DFT results

At the r²SCAN level, Pd₁₂Pt₅Ag (C2/m) shows a sizes of spin moments (with spin-orbit coupling, Pd) of 0.12 μB, a sizes of spin moments (with spin-orbit coupling, Pt) of 0.15 μB and a net spin moment (with spin-orbit coupling) of 2.12 μB per formula unit.
According to r2SCAN+U, Li₄MnPtO₆ (C2) has a sizes of spin moments (with spin-orbit coupling, Mn) of 2.66 μB and a net spin moment (with spin-orbit coupling) of 3.00 μB per formula unit.
At the r2SCAN+U level, NaHgNpBr₆ (P312) shows a sizes of spin moments (with spin-orbit coupling, Np) of 3.63 μB.
At the r²SCAN level, Ni₄Pd₁₅Pt (P4/mmm) shows a sizes of spin moments (with spin-orbit coupling, Ni) of 1.09 μB, a sizes of spin moments (with spin-orbit coupling, Pt) of 0.32 μB and a net spin moment (with spin-orbit coupling) of 9.52 μB per formula unit.
According to r²SCAN, NpMnCoP2 (I-4m2) has a sizes of spin moments (with spin-orbit coupling, Np) of 3.36 μB and a sizes of spin moments (with spin-orbit coupling, Mn) of 0.34 μB.
At the r²SCAN level, TiSnSe₂ (R3̄m) shows a sizes of spin moments (with spin-orbit coupling, Ti) of 0.34 μB.
According to r2SCAN+rVV10, Sr2AgUS5 (Cmc21) has a sizes of spin moments (with spin-orbit coupling, U) of 1.08 μB.
At the r2SCAN+rVV10 level, Tl₃La₂PuTe₆ (C2/m) shows a sizes of spin moments (with spin-orbit coupling, Pu) of 4.81 μB.